First-principles data

1. HfO8Ti3 (Immm, orthorhombic): DFT-PBEsol volume 10.9 Å^3/atom
2. Ba2O6SnZr (P4/mmm, tetragonal), -2% uniaxial strain parallel to [001]: rigid-ion Morse (force field) volume 14.3 Å^3/atom